Calculated properties

Compound  Space group  System  Functional  Result
CsCaI3  R-3c  (10-10) surface, 10.0 Å film  PBEsol+D3  calculated minimum direct band gap 3.999 eV
FeNiPt$_2$  P4/mmm  -  optB88-vdW  density of states within about 0.4 eV of the Fermi energy 1.020 states/eV per atom; spin polarisation near the Fermi level -51.53 %; largest local spin magnetic moment μ$_{spin}$ 3.091 Bohr magnetons
Br$_2$HfI$_4$Tl$_2$  C2/m  -  SCAN  direction-averaged hole mass m$_h$ (harmonic mean) 1.276 m_0
GaIn$_5$Se$_5$Te  Cm  atomically thin sheet, 1-layer  r²SCAN+D3(BJ)  average electron effective mass 0.19 m_0
(001)-oriented CoMgZr surface  Cmcm  film 11.9 angstroms in thickness  vdW-DF-cx  surface energy 1.9 J/m^2
CoGa$_5$  I4/mcm  Cd incorporated on the Ga sublattice (Cd$_{\mathrm{Ga}}$) (2-fold site), 1-in-20 replacement  BEEF-vdW  substitution energy 0.9 eV
CaCuO$_2$  P4/mmm  Zn incorporated on the Cu sublattice (Zn$_{\mathrm{Cu}}$), 1-in-8 replacement  HSE06  substitution energy -1.2 eV
(100)-oriented PtSi$_2$Ti surface  Pmn2$_1$  film 10.0 angstroms in thickness  HSE06  calculated electronic band gap 0.0 eV